HSE06-D3(BJ)//r2SCAN+rVV10 run on (100) ScF3 at the fivefold site, reaction Sc(OCH3)2* + F* + Si(CH3)3(OCH3)(g) → Sc(OCH3)3* + SiF(CH3)3(g) at a top Sc atom (originally bonded to 5 F), A = 1.62 nm² per surface cell (remark: not checked against measurements; a state may be metastable) finished: reaction energy of the ligand's uptake = 0.41 eV
ωB97M-V//r2SCAN+rVV10 run on bare α-Al2O3(0001), reaction Al(OCH3)2* + CH3OH(g) → Al(OCH3)3* + H* (on O) at a top Al atom (originally bonded to 3 O), 1.37 nm² cell (remark: not checked against measurements) finished: reaction energy of the ligand's uptake = -2.42 eV
RPBE//r2SCAN+rVV10 run on (100)-oriented β-ZrF4 surface, reaction Zr* + F* + HBr(g) → ZrBr* + HF(g) at a top Zr atom (originally bonded to 6 F), A = 1.54 nm² per surface cell (remark: not checked against measurements) finished: reaction energy of the ligand's uptake = 0.42 eV
r2SCAN+rVV10 run on AlF3 in amorphous form, reaction AlH* + F* + H2(g) → AlH2* + HF(g) at a top Al atom (originally bonded to 5 F), A = 1.39 nm² per surface cell (remark: not checked against measurements; a state may be metastable; one site of one small amorphous model) finished: reaction energy of the ligand's uptake = 2.29 eV
rev-vdW-DF2//r2SCAN+rVV10 run on fluorinated monoclinic HfO2(-111), with 18.3 F per nm², reaction Hf(NMe2)* + F* + Ga(NMe2)3(g) → Hf(NMe2)2* + GaF(NMe2)2(g) at a top Hf atom (originally bonded to already come out onto the surface, 6.3 Å from its site, and has 6 F), in a rebuilt form of the surface, 1.31 nm² cell (remark: not checked against measurements; the surface has many rebuilt forms, and lower ones may exist; the surface is metastable, as it has a lower form) finished: reaction energy of the ligand's uptake = 0.46 eV
RPBE//r2SCAN+rVV10 run on fluorinated (-111) surface of monoclinic HfO2 with 18.3 F atoms per nm², reaction Hf* + CO(g) → Hf(CO)* at a top Hf atom (originally bonded to already come out onto the surface, 6.3 Å from its site, and has 6 F), reconstructed surface, 1.31 nm² cell (remark: not checked against measurements; a state may be metastable; the surface has many rebuilt forms, and lower ones may exist; the surface is metastable, as it has a lower form) finished: reaction energy of the ligand's uptake = 1.05 eV
ωB97M-V//r2SCAN+rVV10 run on LaF3(0001) facet, reaction La(acac)2* + F* + Hacac(g) → La(acac)3* + HF(g) at a top La atom (originally bonded to 9 F), A = 1.33 nm² per surface cell (remark: not checked against measurements; a state may be metastable) finished: reaction energy of the ligand's uptake = 0.28 eV
RPBE//r2SCAN+rVV10 run on MgF2(110), reaction Mg(CO)* + CO(g) → Mg(CO)2* at a top Mg atom (originally bonded to 5 F), 1.58 nm² cell (remark: not checked against measurements; a state may be metastable) finished: reaction energy of the ligand's uptake = 1.77 eV